DFT results

AlNbC₂ in P6̄m2, No. 187
functional: MACE-MPA-0 (machine-learned potential)
arithmetic mean of the Voigt and Reuss shear moduli: 72.49 GPa
E_Hill: 192.4 GPa
c11: 294.9 GPa
c12: 184.8 GPa
c13: 80.99 GPa
c33: 384.4 GPa

ordered CdS₀.₅Se₀.₅ in P3m1, No. 156, biaxially strained by -0.5% in the (0001) plane
functional: PBE+D4
hole conductivity effective mass (directional harmonic mean): 0.253 m_e
strain energy Es: 0.339 meV per atom
average of the two in-plane principal stresses (tension taken as positive): -0.438 GPa

MnFe3 in P4/mmm, -1% biaxial strain in the (110) plane
functional: RPBE
calculated energy band gap: 0.00 eV

Pb₂ZrSnO₆ in Amm2, No. 38
functional: HSE06
calculated energy band gap: 3.65 eV